formula, system, theory, total energy per atom referenced to zero strain [meV atom⁻¹], average in-plane stress (tensile positive) [GPa]
bromellite (beryllia), under biaxial strain of -0.5% in the (0001) plane, DFT (LDA), 0.592, -2.884